With r2SCAN, we obtain for SrAl2ThO6 (Pmma) a D_calc of 7.24 g/cm3, a signed distance to the hull of all other phases (positive above) of 30 meV/atom and an atomisation energy per atom of 6.75 eV atom⁻¹.